First-principles data

1. Ca2Pd3Bi (space group R-3m): PET-OMat-S (machine-learned potential) C44 16.91 GPa, isotropic Poisson ratio (VRH) 0.361